Calculated properties

Fe3Mn3HfSiGe5 (No. 3), +0.8% biaxial strain in the (100) plane
functional: PBEsol
atomic volume: 13.2 Å3/atom

Zr3Si5C8 (P3m1), +1% uniaxial strain along [0001]
functional: SevenNet-l3i5 (machine-learned potential)
total energy per atom referenced to zero strain: 0.938 meV/atom
uniaxial tensile stress (negative in compression): 2.337 GPa

antiperovskite InSc3C (No. 221)
functional: MACE-MPA-0 (machine-learned potential)
bulk modulus B: 100 GPa

Al3ScN4 (No. 221), at 8 GPa
functional: r2SCAN
softest optical mode frequency at q = 0 (negative if unstable): 270.0 cm-1
ε∞ (isotropic average): 5.894
long-wavelength refractive index n∞ averaged over polarisation directions: 2.428
ne − no: 0.000